Simulation summary

Cu2FeAlO4 (P-3m1), (10-10) surface, 4.9 Å film / HSE / net spin moment 0.62 μ_B/atom
Zr₃Hf₂TiGe₂P (Amm2, No. 38) / PET-OMAD-S (machine-learned potential) / transverse acoustic velocity v_T in polycrystalline form 2.903 km s⁻¹ / elastic Debye temperature θ_D 364.9 K
Pd2Si (Fm-3m), (311) surface, 11.9 Å film / vdW-DF3-opt2 / near-Fermi-level density of states (DOS, window half-width ≈ 0.2 eV) 0.401 states/eV per atom
Sc₄BBi₂ (I4/mmm, No. 139) / N12 / near-Fermi-level density of states (DOS, window half-width ≈ 0.4 eV) 0.632 states/eV per atom